Computed values

Q: What does r²SCAN+SOC give for a neutral Zr interstitial (Zr(i)) in Hf1 Sc1 Zr6 (space group P-6m2, #187) (24-atom host supercell)?
A: The density of states within about 0.4 eV of the Fermi level is 0.988 states/eV per atom.

Q: What does r²SCAN+rVV10 give for Co substituting for Ni in SrNiGe3 (space group I4mm) (1 in 5)?
A: The density of states within about 0.4 eV of the Fermi level is 0.333 states/eV per atom.

Q: What does PBEsol give for B substituting for Al in B2 CoAl (space group Pm-3m) (6.25% B) (remark: doubtful: the k-mesh, or the interpolation on it, may be too coarse)?
A: The density of states within about 0.4 eV of the Fermi level is 0.494 states/eV per atom.

Task: estimate the r²SCAN result for a neutral vacancy on the Mn sublattice (V(Mn)) in In2 Mn1 O6 Sn1 (space group R3, #146) (40-atom host supercell).
Answer: density of states within about 0.4 eV of the Fermi level 0.114 states/eV per atom, spin polarisation near the Fermi level 99.73 %, net spin moment of the cell 13 μB and largest spin moment on one atom 4.013 μB